When the reaction Co* + 2 Cl* + 2 Hhfac(g) → Co(hfac)2(g) + 2 HCl(g) at the added Co atom (originally bonded to 4 Cl) on CoCl2 (10-14) with one CoCl2 unit added (1.49 nm² cell) is calculated with r2SCAN+rVV10 (remark: this method missed its lab check on which materials etch; another spin state is close in energy), the overall reaction energy per atom removed is 0.56 eV. When the reaction Pb* + 2 F* + 2 HBr(g) → Pb vacancy + PbBr2(g) + 2 HF(g) at a top Pb atom (originally bonded to 7 F) on β-PbF2(111) (1.35 nm² cell) is calculated with HSE06-D3(BJ)//r2SCAN+rVV10 (remark: r2SCAN+rVV10 missed its lab check on which materials etch; may include a rearrangement of the surface; the vacancy's form may be peculiar to r2SCAN+rVV10), the overall reaction energy per atom removed is 1.76 eV. When the etch reaction ZnF2(s) + 2 CF3COOH(g) → Zn(CF3COO)2(g) + 2 HF(g) of ZnF2 in its bulk form (P42/mnm) is calculated with r2SCAN+rVV10, the overall reaction energy per atom removed is 2.37 eV. When the etch reaction BaF2(s) + 2 H2(g) → BaH2(g) + 2 HF(g) of BaF2 in its bulk form (Fm-3m) is calculated with r2SCAN+rVV10, the overall reaction energy per atom removed is 8.91 eV. We ran ωB97M-V//r2SCAN+rVV10 on the reaction Sn* + 4 F* + 2 H(Me2amd)(g) → Sn vacancy + SnF2(Me2amd)2(g) + 2 HF(g) (Me2amd = N,N'-dimethylacetamidinate) at a top Sn atom (originally bonded to 5 O and 1 F) on fluorinated rutile SnO2(110), with 9.3 F per nm² (1.29 nm² cell) (remark: r2SCAN+rVV10 missed its lab check on which materials etch; sensitive to the slab's thickness) and found that its overall reaction energy per atom removed is 5.25 eV. When the etch reaction MgCl2(s) + 2 CNCH3(g) → MgCl2(CNCH3)2(g) of MgCl2 in its bulk form (R-3m) is calculated with HSE06-D3(BJ)//r2SCAN+rVV10 (remark: only r2SCAN+rVV10 has a lab check's verdict), the overall reaction energy per atom removed is 0.88 eV. When the reaction Cu* + 2 Cl* + H2O(g) → Cu vacancy + CuCl(OH)(g) + HCl(g) at a top Cu atom (originally bonded to 4 Cl) on CuCl2(001) facet (1.67 nm² cell) is calculated with rev-vdW-DF2//r2SCAN+rVV10 (remark: r2SCAN+rVV10 missed its lab check on which materials etch; a lower magnetic state may exist; its electronic state is in doubt), the overall reaction energy per atom removed is 3.50 eV. When the reaction Al* + 3 F* + Hhfac(g) → Al vacancy + AlF2(hfac)(g) + HF(g) at a top Al atom (originally bonded to 6 F) on α-AlF3(01-12) at its sixfold-coordinated site (1.92 nm² cell) is calculated with rev-vdW-DF2//r2SCAN+rVV10 (remark: r2SCAN+rVV10 missed its lab check on which materials etch), the overall reaction energy per atom removed is 4.01 eV.